SCAN+rVV10 predicts that orthorhombic copper zinc germanium sulfide (Ama2, orthorhombic) has a calculated band gap of 0.59 eV. In experiments on Cu2ZnGeS4 (phase not stated), the band gap is 2.04 eV. DFT (r2SCAN) gives rhombohedral Hg5SSeTe3 (R3m, rhombohedral) ((0001) in-plane biaxial strain of -1.6%) an a-axis lattice constant of 4.440 Å, a cell length c of 55.98 Å, a volumetric mass density of 7.802 g cm⁻³, an average nearest-neighbor distance of 2.699 Å, a shortest bond length from Te to its first coordination sphere of 2.795 Å and a maximum distance from Te to its first-shell neighbors of 2.836 Å. SCAN+rVV10 predicts that trigonal Cd2Be2SeTe3 (P3m1, trigonal) has a volume per atom of 26.7 Å3/atom. MACE-MPA-0 (machine-learned potential) predicts that tetragonal In4GeTe3 (I4/mmm, tetragonal) has a ΔEf of -0.17 eV atom⁻¹. DFT-PBEsol gives monoclinic Ag3VF7 (Cm, monoclinic) (constrained to the Ag3MnF7 lattice) an average nearest-neighbor distance of 1.968 Å and an average nearest-neighbor distance at the 6-coordinate V site of 1.849 Å. LDA (VWN) gives tetragonal Fe6GaGe (P4/mmm, tetragonal) a calculated band gap of 0.00 eV. SevenNet-0 (machine-learned potential) predicts that monoclinic AuSn4P2 (C2/m, monoclinic) has a lowest ω_opt(Γ) (< 0 if imaginary) of 29.94 1/cm. HSE06+D3 predicts that monoclinic SnGeSSe3 (P21/m, monoclinic) ((100) in-plane biaxial strain of +3%) has a calculated minimum direct band gap of 1.279 eV, a strain-induced change in total energy of 19.29 meV per atom and an average in-plane normal stress (+ tensile, − compressive) of 4.040 GPa. DFT-PBEsol predicts that monoclinic Ca2Sc3O6 (C2/m, monoclinic) has a ΔEf of -3.29 eV atom⁻¹. DFT (r2SCAN) gives cubic Ba6ZrO8 (Fm-3m, cubic) ([110], [001] shear strain component = +2.25%) a strain-induced change in total energy of 1.340 meV per atom and a σ_shear of 0.908 GPa. r²SCAN+D4 predicts that triclinic C18H14O2Se2 (P-1, triclinic) (+3% equibiaxial strain in (001), other strain components zero) (remark: doubtful) has an electron effective mass m* of 1.11 m₀. MS-PBEl predicts that ZrNi2Ge (P63/mmc) (+0.8% biaxial strain in the (0001) plane) has an electronic density of states near the Fermi level (within about 0.2 eV) of 0.672 states/eV per atom. GFN1-xTB (tight binding) predicts that γ-CuBr (F-43m) has a shear modulus (VRH average) of 11.72 GPa, a VRH Young's modulus of 32.65 GPa, an elastic constant C11 of 60.12 GPa, an elastic constant C12 of 46.54 GPa and an elastic constant C44 of 16.89 GPa. Measurements on CuBr (F-43m) find a C11 of 43.5 GPa, a C12 of 34.9 GPa and a C44 of 14.7 GPa. hybrid DFT (HSE06) gives Pd5Sn2 (P4/mmm) a volume per atom of 17.2 Å3/atom. DFT (LDA) gives rhombohedral RbNa2Au3BiP (R3m, rhombohedral) a volume per atom of 23.8 Å3/atom. PET-OMat-S (machine-learned potential) gives tetragonal FeTi2Ga2 (P4/mbm, tetragonal) ((001) in-plane biaxial strain of -1.5%) a strain-induced change in total energy of 3.064 meV per atom and an average in-plane normal stress (+ tensile, − compressive) of -2.289 GPa. DFT (r2SCAN) predicts that ScFeC2 (Amm2) (remark: doubtful) has a ΔEf of -0.32 eV atom⁻¹. hybrid DFT (HSE06) predicts that monoclinic KHSe (P21/m, monoclinic) (remark: doubtful: it relaxed to a cell whose proportions differ from the given one's by over 8%) has a ΔEf of -0.77 eV atom⁻¹. Experiment gives KHSe (R-3m) a formation enthalpy of -35.9 kcal/mol (298 K). MACE-MPA-0 (machine-learned potential) gives tetragonal Nb3Ni4 (I4/mmm, tetragonal) a lowest ω_opt(Γ) (< 0 if imaginary) of 88.45 1/cm. PET-MAD-S 1.6+D3(BJ) (machine-learned potential) predicts that hexagonal Rn (P63/mmc, hexagonal) has a bulk elastic modulus of 4 GPa. DFT-PBEsol gives Cs3KAg2As2 (Pm) (remark: without LO-TO splitting) a highest Γ-point phonon frequency of 222 1/cm. DFT-PBEsol predicts that CeYCu4In2 (P4/mmm) (remark: doubtful) has an electronic density of states near the Fermi level (within about 0.2 eV) of 0.963 states/eV per atom, a spin polarization ratio near the Fermi energy of 43.08 % and a maximum local spin moment of 0.304 Bohr magnetons. SevenNet-0 (machine-learned potential) gives KSrGeO3F (P-6m2) a volume per atom of 20.0 Å3/atom. hybrid DFT (HSE06) predicts that zircon-type scandium vanadate ((001) in-plane biaxial strain of +1%) has an a-axis lattice constant of 6.857 Å, a cell length c of 6.069 Å, a volumetric mass density of 3.722 g cm⁻³, an average nearest-neighbor distance of 1.774 Å, a shortest bond length from V to its first coordination sphere of 1.696 Å and a maximum distance from V to its first-shell neighbors of 1.696 Å. Measurements on unstrained ScVO4 (I41/amd) find a density of 3600 kg/m³. Measurements on unstrained ScVO4 (zircon, I41/amd) find a = 6.779, c = 6.135 Å (300 K, neutron powder diffraction). DFT (r2SCAN) predicts that orthorhombic PtPd2Al (Fmmm, orthorhombic) (+1% uniaxial deformation along [100]) has an a-axis lattice constant of 7.640 Å, a b of 7.679 Å, a cell length c of 8.007 Å, a volumetric mass density of 12.30 g cm⁻³, an average nearest-neighbor distance of 2.562 Å and a shortest bond length from Pd to its first coordination sphere of 2.516 Å. HSE12s gives trigonal Fe3Co3Cu4 (P3m1, trigonal) a calculated band gap of 0.00 eV. MS-PBEl gives rhombohedral HfCr2C2 (R-3m, rhombohedral) a calculated band gap of 0.00 eV. r²SCAN+rVV10 predicts that monoclinic HfZrTiN2 (Cm, monoclinic) has an electronic density of states near the Fermi level (within about 0.2 eV) of 0.389 states/eV per atom. DD-r²SCANH gives InGaF6 (R-3) a calculated band gap of 10.14 eV. r²SCAN+rVV10 predicts that trigonal MoW2Se3Te3 (P3m1, trigonal) (under an applied pressure of 2 GPa) has an electronic density of states near the Fermi level (within about 0.2 eV) of 0.330 states/eV per atom. MS1 gives cubic tetramanganese nitride (Pm-3m, cubic) (+3% equibiaxial strain in (110), other strain components zero) an electronic density of states near the Fermi level (within about 0.2 eV) of 0.848 states/eV per atom, a spin polarization ratio near the Fermi energy of 31.63 % and a maximum local spin moment of 3.069 Bohr magnetons. Experimentally, unstrained Mn4N (Pm-3m) has an ordered moment of 3.9 μB (for Mn, corner Mn site). PET-OMat-S (machine-learned potential) predicts that cubic Cr6IrRh (Pm-3, cubic) ((001) in-plane biaxial strain of +1%) has a strain-induced change in total energy of 3.237 meV per atom and an average in-plane normal stress (+ tensile, − compressive) of 4.073 GPa.